First-principles data

According to HSE06@PBE, a (100)-cut slab of Al₂O₃ (alumina) (about 12 Å thick, with In for the outermost Al) has a theoretical VBM–CBM gap of 4.76 eV.
According to LDA, a nitrogen atom occupying a carbon lattice site in zinc-blende silicon carbide (1 in 16) (remark: doubtful: it includes the strain energy of another functional's geometry) has a ΔE_sub of -1.57 eV.
At the PW91 level, a gallium atom occupying a silicon lattice site in Co₄SiGe₃ (space group R3) (1 in 4) shows a theoretical gap between the highest occupied and lowest unoccupied levels of 0.000 eV.
At the SevenNet-0 (machine-learned potential) level, Sr2ZrTiO6 (space group I4/m) shows a formation enthalpy of -3.22 eV/atom.
According to RPBE, a (0001)-cut slab of WSi₂ (tungsten disilicide) (about 9 Å thick) has a theoretical VBM–CBM gap of 0.00 eV.
At the LDA level, Hg substituting for Zn in ZnCdTe2 (space group P-4m2) (1 in 8) shows a lattice parameter along the a axis of 4.402 angstrom, a lattice parameter c of 6.279 angstrom, a doped-site bond distance d_avg, averaged over the 4 nearest neighbours of 2.790 angstrom and a volume change per atom of 1.300 %.
According to LDA, the neutral cesium self-interstitial in Cs₂GeCl₆ (cesium hexachlorogermanate) (space group Fm3̄m) (36-atom cell) (remark: doubtful) has a net magnetic moment of the simulation cell (spin only) of 0.000 μB and a maximum local spin moment of 0.000 μB.
At the PBEsol level, wurtzite cadmium oxide(101̄0) surface (space group P6₃mc) (15.7 Å film) shows an electron affinity of 5.50 eV.